r2SCAN+rVV10 run on Li₂ZrO₃ (lithium zirconium oxide) in C2/c, #15 finished: net magnetic moment μ = 0.0 μB/atom